DFT results

ZnFeCo4S8 in F-43m / GGA-PBE / magnetic moment 0.3 Bohr magnetons per atom